Simulation summary

r2SCAN+rVV10 run on tetragonal (P42/nmc) Hf0.5Zr0.5O2 with N on 3.12% of the anion sites and compensating vacancies on 1.56% of the O sites, stress-free, one quasi-random Hf16Zr16O61N2 cell finished: mean Born charge of hafnium = 5.29 e, mean Born charge of zirconium = 5.37 e, mean Born charge of oxygen = -2.69 e, mean Born charge of nitrogen = -3.29 e
r2SCAN ΔSCF on r2SCAN+rVV10 geometries run on α-quartz SiO2(10-10) with 7.6 vicinal silanols per nm², surface O atom (bonded to 2 Si; 1.1 Å below the surface's top heavy atom; one of 5 alike) (remark: its lab check passed, but had no case like this) finished: O 1s core-electron binding energy (CEBE) relative to vacuum after calibration to a single measured line = 538.25 eV, XPS chemical shift of O 1s from the substrate component = 0.14 eV, initial-state part of BE(O 1s) − BE(substrate O 1s) = -0.08 eV, final-state contribution to the O 1s core-level shift relative to the substrate peak = 0.22 eV
r2SCAN+rVV10//rev-vdW-DF2 run on AlF2 adsorbed on CoAl(110) exposing both Al and Co atoms (remark: the same calculation in rev-vdW-DF2 missed its lab check; the slab's lower magnetic state isn't used) finished: formation energy E_f with respect to solid aluminum and gaseous HF and H2 = -4.35 eV
optB88-vdW//r2SCAN+rVV10 run on pristine (100) surface of TiN, reaction [C4H9S]* + Ru(PhEt)(Et-chd) → [C4H9S]Ru(PhEt)* + Et-chd (Ru(PhEt)(Et-chd) = (1-ethyl-1,4-cyclohexadiene)(ethylbenzene)ruthenium) at a full inhibitor layer of butanethiol (bound by BuSH → C4H9S* + ½ H2; 5.6 per nm²), 1.78 nm² cell (remark: not checked against measurements; from a constrained structure, not a true saddle; its electronic state is in doubt; the reference layer relaxed to a lower form) finished: transition-state level, with the zero of energy at the separated reactants = 5.91 eV, transition-state energy relative to the adsorbed state = 6.63 eV